When an α-Gd2S3(001) slab (22.6 Å thick) is calculated with DFT (PBEsol), the mean distance to the nearest neighbour is 2.701 Å, the distance between the film's outermost nuclei is 21.02 Å and the shortest distance between two atoms is 2.576 Å.
We ran r2SCAN+D3(BJ) on a Pd7SnP2(110) slab in Fmmm (7.9 Å thick) (remark: doubtful: it includes the strain energy of another functional's geometry) and found that its surface energy is 1.56 J/m2.
We ran r2SCAN meta-GGA on Mn on the Pd site in Pt2PdNi6 in P42/mnm (1-in-4 replacement) and found that its density of states within about 0.4 eV of the Fermi level is 1.014 states/eV per atom, its spin polarisation near the Fermi level is -68.40 %, its net spin moment of the cell is 26.92 μB and its largest spin moment on one atom is 3.883 μB.
We ran r2SCAN meta-GGA on Ag substituting for Ca in Ca2Al2O5 in Ima2 (1 in 8) and found that its net spin moment of the cell is 1 μB and its largest spin moment on one atom is 0.405 μB.